First-principles data

Zn-Ga compound Zn$_2$Ga (space group I4/mmm), Cd$_{Ga}$, 1/9 substitution by PBEsol -> substitution energy 0.13 eV
DyNi2Si2 (space group I4/mmm) by r²SCAN -> DOS near E$_F$ (about ±0.2 eV) 1.656 states/eV per atom, spin polarization near the Fermi level -64.89 %, highest spin moment of any atom 4.792 Bohr magnetons
Sr2Rh5Ge4 (space group Fmmm) by HSE06 -> DOS near E$_F$ (about ±0.4 eV) 0.316 states/eV per atom
CuPN$_2$ (space group I-42d), As$_{P}$, 1/10 substitution by r²SCAN -> a 4.475 Å, cell parameter along the c axis 7.757 Å, avg. dopant–NN distance (4 neighbors) 1.789 Å, atomic volume change ΔΩ/Ω$_0$ 1.488 %
Ag-Au-Sn compound Ag$_3$Au$_5$Sn$_8$ (space group C2/m) by SevenNet-l3i5 (machine-learned potential) -> formation energy per atom -0.12 eV/atom
potassium rubidium tin iodide (KRbSnI$_6$) (space group Pc) by PBEsol -> alloy formation enthalpy from the P21/c parent compounds K$_2$SnI$_6$ and Rb$_2$SnI$_6$ 1.688 meV per atom
WMo2S3Se3 (space group P3m1), P substituting for Se (site 2 of 3), 1 in 12 by r²SCAN+D3(BJ) -> a 3.237 Å, cell parameter along the c axis 18.73 Å, avg. dopant–NN distance (3 neighbors) 2.379 Å, atomic volume change ΔΩ/Ω$_0$ -1.292 %
Ca3Mg4 (space group P63/m) by HSEsol -> DOS near E$_F$ (about ±0.4 eV) 0.625 states/eV per atom
Nb-W-Mo compound NbW$_5$Mo$_2$ (space group C2/m), neutral Va$_{Mo}$, 24 atoms per supercell by HISS -> DOS near E$_F$ (about ±0.4 eV) 0.417 states/eV per atom
barium manganese nitride (BaMnN$_3$) (space group Cmcm), (100) surface, film thickness 6.2 Å by PBEsol (remark: doubtful: the cells may differ in a second way, such as a distortion that only some of them made, so their differences needn't come from the stated change) -> work function φ 3.40 eV
Ca-La-Rh-In compound CaLaRh$_4$In$_2$ (space group P-6m2), neutral Va$_{Ca}$, 32-atom supercell, referenced to the pure elements by r²SCAN -> E$_{form}$ 3.59 eV
Y$_8$SiSe$_3$S$_4$ (space group R-3m), I$_{Se}$, 1/6 substitution by rMS-RPBEl -> DOS near E$_F$ (about ±0.4 eV) 0.363 states/eV per atom
Au3Cu5Sn8 (space group P-3m1), neutral Cu-on-Au antisite (site 1 of 2), 48-atom cell, from the pure elements by HSE06 (remark: doubtful: it includes the strain energy of another functional's geometry) -> E$_{form}$ 0.37 eV
Hf$_3$Zr$_2$C$_3$N$_2$ (space group P1), neutral Va$_{Hf}$ (site 3 of 3), 30-atom supercell, referenced to the pure elements by r²SCAN+SOC (remark: doubtful: it includes the strain energy of another functional's geometry) -> E$_{form}$ 8.05 eV
ordered HfTaS0.5Se3.5 (space group P3m1), Sc-for-Ta substitution (Sc_Ta) (next to 3 S and 3 Se), 1 in 6 by r²SCAN (remark: doubtful: it includes the strain energy of another functional's geometry) -> substitution energy -2.75 eV
Ge$_2$SnF$_8$ (space group C2/m), two-dimensional structure, 3 ML by r²SCAN+rVV10 -> electron effective mass m* 1.08 m_e